DFT results

* SnS-structured monolayer GeSe, uniform polarization reversal at fixed lattice, at the transition state: r2SCAN+rVV10 (remark: not checked against measurements) shortest Ge-Se distance (Ge with 5 neighbors) 2.47 Å, longest Ge-Se distance (Ge with 5 neighbors) 3.39 Å
* H atom transfer from adsorbed SiH3I to the Si-terminated NbSi2(10-12) surface, leaving SiH2I*: harmonic transition-state theory on RPBE//rev-vdW-DF2 (remark: it probably has a faster way to split; the saddle is mainly another motion than the bond's breaking) log10 of the reaction probability per collision from the gas (300 °C) -7.2
* the product complex of the gas-phase reaction Si(OCH3)3(CH2CH2CH3) + HOSiH2OSiH2OH → Si(OCH3)2(CH2CH2CH3)(OSiH2OSiH2OH) + CH3OH, singlet; second reactant: a molecular model of a pair of neighbouring silanols; surface modeled: silica: r2SCAN-D4//ωB97X-D3(BJ) (remark: not checked against measurements) enthalpy at 298 K relative to the separated reactants -81.1 kJ/mol
* the aqueous cleavage of the Ge-Ge bond of Ge(OH)3-GeH3 (a cluster model of germanium) by water, 3 further explicit waters, in pure water, associative path: ωB97M-V/SMD//B3LYP-D4 (remark: this method missed its lab check) electronic energy of the reactant complex relative to the separated reactants -35.8 kJ/mol, electronic energy of the first transition state relative to the separated reactants (Ge-O forms and 2 H transfers) 38.7 kJ/mol, electronic energy of the first intermediate relative to the separated reactants (adduct) 28.2 kJ/mol, electronic energy of the second transition state relative to the separated reactants (Ge-Ge breaks) 103.9 kJ/mol, electronic energy of the second intermediate relative to the separated reactants (with the bond broken and a new group on the center) 102.5 kJ/mol, electronic energy of the third transition state relative to the separated reactants (2 H transfers) 121.1 kJ/mol
* gaseous BBr2, name: boron dibromide: ωB97M-V//ωB97X-D3(BJ) (remark: not checked against measurements) vertical ionization energy 8.33 eV, vertical electron affinity 0.92 eV, adiabatic electron affinity 1.69 eV, anion vertical detachment energy 2.57 eV
* O-substituted wurtzite Al0.67Sc0.33N (anion-site fraction 6.25%) with compensating cation vacancies (cation-site fraction 2.08%), zero stress, one Al31Sc16N45O3 special quasirandom structure (SQS): HSE06 (remark: the same calculation in r2SCAN+rVV10 missed its lab check) optical permittivity perpendicular to c 4.61, optical permittivity along c 4.77
* isolated Sc⁰–Os⁰ atom pair, lowest electronic state found, positive when Os carries the partial positive charge: scalar-relativistic r2SCAN dipole moment (0.3 Å apart) -0.51 D, dipole moment (0.35 Å apart) 2.92 D, dipole moment (0.4 Å apart) 1.78 D, dipole moment (0.45 Å apart) -0.67 D, dipole moment (0.5 Å apart) -1.08 D, dipole moment (0.6 Å apart) -1.10 D
* InGaZnO4 (P2/m), vanadium (V, which isn't a vacancy) on Ga's site, with its cations ordered, net spin 0 μB at charge +2 and 1 μB at charge +1: DD-r2SCAN + one-dimensional multiphonon theory with HSE06 coupling (remark: other routes probably dominate; such values missed their lab check badly, and real capture can be far faster) direct multiphonon capture cross-section at 300 K (electron capture at charge +2) 3.8e-20 cm²
* alpha-quartz silica (No. 154), F(i), q = +1: r2SCAN (remark: metastable, as the same atoms form a lower defect; a lower, rearranged state exists) Bader charge of O (mean over 2 atoms 2.9 Å from the defect's centre) -1.60 e, Bader charge of Si (one atom 3.0 Å from the defect's centre) 3.23 e, Bader charge of O (one atom 3.4 Å from the defect's centre) -1.62 e, Bader charge of Si (one atom 3.4 Å from the defect's centre) 3.24 e, Bader charge of O (one atom 3.5 Å from the defect's centre) -1.60 e, Bader charge of O (one atom 3.7 Å from the defect's centre) -1.59 e
* clean Ru(0001) surface, reaction Ti(NMe2)4 → C8H23N4Ti* + H* (by C-H scission; Ti(NMe2)4 = tetrakis(dimethylamido)titanium) at a full inhibitor layer of acetic acid (bound by AcOH → C2H3O2* + ½ H2; 7.6 per nm²), less one molecule per cell,, A = 1.57 nm², P = 10 Pa: transition-state theory on r2SCAN+rVV10 (remark: not checked against measurements; a product has no bond to the surface, and might desorb; assumes that the H is carried off; with estimated vibrations) log10 of the net rate per site in s⁻¹, ignoring competing reactions (150 °C) -12.7, log10 of the net rate per site in s⁻¹, ignoring competing reactions (250 °C) -11.6, log10 of the net rate per site in s⁻¹, ignoring competing reactions (350 °C) -10.8
* sublimation 1/3 Al3(NMe2)3H6(s) → AlC2H8N(g), P21/c molecular crystal with 4 formula units in the primitive unit cell: rev-vdW-DF2 (remark: this method missed its lab check on differences between like compounds) change in zero-point energy on sublimation -7.6 kJ/mol
* gas-phase reaction Mg(tBu)Cl → MgCl + tBu: CCSD(T)//PBE0-D3(BJ) (remark: not checked against measurements) bond dissociation enthalpy at 298 K 207.2 kJ/mol
* zinc-blende AlP (F-43m), As on Al's site: r2SCAN with HSE06 band edges zero phonon line (electron capture at charge +2) 1.40 eV, relaxation energy (electron capture at charge +2) 0.27 eV, mean phonon energy (electron capture at charge +2) 43 meV, lower bound on the Huang Rhys factor (electron capture at charge +2) 6.3, classical barrier to nonradiative capture (electron capture at charge +2) 1.20 eV, emission width at 300 K (electron capture at charge +2) 0.31 eV
* gas-phase reaction SnMe3(Me-amd) → SnMe3 + Me-amd, Me-amd: N,N'-dimethylacetamidinato: PBE0-D3(BJ) shortest Sn-N distance to the leaving ligand in the reactant 2.102 Å, longest Sn-N distance to the leaving ligand in the reactant 2.619 Å, total Wiberg-Mayer bond order to the leaving ligand 0.80, Bader charge on the leaving ligand in the reactant -0.60 e, electronic dissociation energy to unrelaxed fragments 335 kJ/mol
* Mn at the Σ3 (112)[1-10] symmetric tilt grain boundary (coherent twin) in bcc Mo, substitutional (Mo replaced), solute loading 2.74 atoms per nm²: r2SCAN shortest Mn-Mo distance 2.68 Å, Bader charge of the Mn solute 0.24 e, expansion normal to the boundary, relative to the clean one -0.05 Å
* diamond cubic Si (Fd-3m), Ge on Si's site next to a vacancy of Si, net spin 0 μB at charge 0 and 1 μB at charge -1, in a metastable form at charge -1: r2SCAN (remark: the spin is unsure) mass-weighted displacement ΔQ between the charge states (0/-1) 2.65 amu^½ Å, largest displacement of an atom between the charge states (0/-1) 0.19 Å